AlNbO4 (100) surface (space group Cmmm, no. 65), 9.5 Å slab / MACE-MPA-0 (machine-learned potential) / E_surf: 1.59 J m⁻²
GaAl4P3As2 (space group R3m), (11-20) surface, 3.9 Å film / WC (remark: doubtful: it includes the strain energy of another functional's geometry) / E_surf: 0.75 J m⁻²
Sc3In2N5 (110) surface (space group C2/m, no. 12), 9.1 Å slab / GGA-PBEsol / ionisation energy: 4.03 eV
Nb2CrB2 (space group P4/mbm, no. 127), neutral interstitial N atom, supercell of 30 atoms / GGA-PBE / density of states within about 0.4 eV of the Fermi energy: 0.439 states/eV per atom
HfTaNbC3 (110) surface (space group I4mm, no. 107), 9.1 Å slab / rSCAN / computed band gap: 0.00 eV
ZrHfO4 (space group I-4m2, no. 119), Hf-site Al, 1/5 substitution / GGA-PBE / length of lattice vector a: 3.996 Å / unit cell dimension c: 10.56 Å / mean distance between the dopant and its 6 nearest neighbours: 1.954 Å / volume change per atom: -2.587 %
scheelite-type NaO4I (001) surface, 11.7 Å slab / r²SCAN / average nearest-neighbour interatomic distance: 1.890 Å / vertical distance between the film's topmost and bottommost nuclei: 10.88 Å / closest atom–atom distance: 1.770 Å
Si2GeSn (11-20) surface (space group R3m, no. 160), slab thickness 4.1 Å, H-passivated / HSE / electron affinity (EA): 2.65 eV
ZrTi4N5 (space group C2/m, no. 12) / GGA-PBEsol / lowest zone-center optical phonon frequency (negative if imaginary): 178.8 1/cm
PbBr2 (space group P63mc), sheet, 1 layer / rVV10 / average electron effective mass: 0.32 mₑ
Al4P3As (space group I-42m, no. 121), neutral interstitial O atom, biaxial ε∥ = -0.5% on (001), 40 atoms/cell / LDA / computed widest band gap in the vicinity of the Fermi level: 1.445 eV / computed E_gap (HOMO-LUMO): 1.445 eV
SiO2, (100) film, about 10 Å thick, with S for the outermost O / HSE06@PBE / computed min. direct gap: 2.681 eV
Si4Ge3C (space group P-43m), neutral Ge vacancy, 32-atom cell / GGA-PBE / average outward relaxation of the first-neighbor shell around the defect: -0.422 Å / maximum host-atom displacement: 0.474 Å
NiAl4 (space group C2/m, no. 12), neutral Al antisite on the Ni site, supercell of 30 atoms / GGA-PBEsol / average outward relaxation of the first-neighbor shell around the defect: 0.066 Å / maximum host-atom displacement: 0.120 Å
NaGeNO (space group Pca21, no. 29) / MACE-MPA-0+D3(BJ) (machine-learned potential) / formation energy from the elements: -1.21 eV per atom
Ge3Si3N8 (space group Pm, no. 6), neutral Ge vacancy defect (site 1 of 3), supercell of 28 atoms / LDA / net spin magnetization integrated over the cell: 3.936 Bohr magnetons / highest spin moment of any atom: 0.747 Bohr magnetons